Computed values

η-carbide W$_{6}$Co$_{6}$C, Co and W on each other's sites, charge: 0 by r2SCAN → energy to exchange two nearby atoms 1.83 eV